First-principles data

r2SCAN gives RhAsO4 in I41md a magnetization M of 0.0 Bohr magnetons per atom. r²SCAN+rVV10 predicts that RuCl2F2 in Pbam has a magnetization M of 0.0 Bohr magnetons per atom. r2SCAN gives KMnF4 in Fdd2 a magnetization M of 0.7 Bohr magnetons per atom. PBE gives EuBi2O4Br in P4/mmm a magnetization M of 0.0 Bohr magnetons per atom. HSEsol predicts that Zr3Te2S2Cl4 in P2 has a magnetization M of 0.0 Bohr magnetons per atom. r2SCAN predicts that AuPS4 in C2/c has a magnetization M of 0.0 Bohr magnetons per atom. r²SCAN+rVV10 predicts that Rb2Sr2Te3 in I2_13 has a magnetization M of 0.0 Bohr magnetons per atom. r²SCAN+U gives LiAlV4O6 in C2 a magnetization M of 0.0 Bohr magnetons per atom. r2SCAN predicts that Ca5CdSn3 in R-3m has a magnetization M of 0.0 Bohr magnetons per atom. PBE gives Li2TiO3 in C2/c a magnetization M of 0.0 Bohr magnetons per atom. r2SCAN gives VIr5P in P4/mmm a magnetization M of 0.0 Bohr magnetons per atom. r2SCAN predicts that Rb2W3Mo3Te6 in P-6 has a magnetization M of 0.0 Bohr magnetons per atom. PBE0 gives Mg(NO3)2 in Pa-3 a magnetization M of 0.0 Bohr magnetons per atom. r2SCAN predicts that Bi2Ru2O7 in Fd-3m has a magnetization M of 0.0 Bohr magnetons per atom. r2SCAN predicts that LiNi3H4 in Pm-3m (remark: the magnetic order is undecided) has a magnetization M of 0.0 Bohr magnetons per atom. r2SCAN predicts that HfTa2O6F2 in Cmm2 has a magnetization M of 0.0 Bohr magnetons per atom. r2SCAN gives Cs2AgCuO2 in Amm2 a magnetization M of 0.0 Bohr magnetons per atom. r²SCANh predicts that rock-salt MgO has a magnetization M of 0.0 Bohr magnetons per atom. r²SCAN+rVV10 predicts that Gd2TeSe2 in Immm has a magnetization M of 0.0 Bohr magnetons per atom. r2SCAN predicts that LaCu2Zn3 in P6/mmm has a magnetization M of 0.0 Bohr magnetons per atom. r2SCAN predicts that ZnAl3SiN5 in P1 has a magnetization M of 0.0 Bohr magnetons per atom. r²SCAN+D4 predicts that NO3Br in P2_12_12_1 has a magnetization M of 0.0 Bohr magnetons per atom. r2SCAN predicts that Mn2TlSbTe in I4_1md has a magnetization M of 0.0 Bohr magnetons per atom. r2SCAN predicts that Y2Pt5Au in Pbam has a magnetization M of 0.0 Bohr magnetons per atom. r2SCAN gives LaNiP in I41md a magnetization M of 0.0 Bohr magnetons per atom. rev-vdW-DF2 predicts that GeH3I in Cmc2_1 has a magnetization M of 0.0 Bohr magnetons per atom. PBE gives RbEuCl3 in Pnma a magnetization M of 1.4 Bohr magnetons per atom. r2SCAN predicts that MnFe4CoSi2 in R3m has a magnetization M of 1.5 Bohr magnetons per atom. r²SCAN+rVV10 gives Rb4Cu4Br8Cl3 in P4/mmm a magnetization M of 0.0 Bohr magnetons per atom. r²SCAN+rVV10 gives Tl2TeI6 in P2_1/c a magnetization M of 0.0 Bohr magnetons per atom. r²SCAN+rVV10 predicts that TiSeI in P3m1 (remark: the magnetic order is undecided) has a magnetization M of 0.3 Bohr magnetons per atom. r2SCAN gives La2EuO3I3 in Pmmn (remark: the magnetic order is undecided) a magnetization M of 0.7 Bohr magnetons per atom.